Simulation summary

- CrK<sub>3</sub>Rb<sub>3</sub>I<sub>8</sub> (C2/m, monoclinic): r²SCAN+U+rVV10 sizes of spin moments (with spin-orbit coupling, Cr) 3.79 μB, net spin moment (with spin-orbit coupling) 4.01 μB per formula unit
- U<sub>2</sub>SrRb<sub>2</sub>S<sub>7</sub> (I4/mmm, tetragonal): r²SCAN+rVV10 sizes of spin moments (with spin-orbit coupling, U) 1.05 μB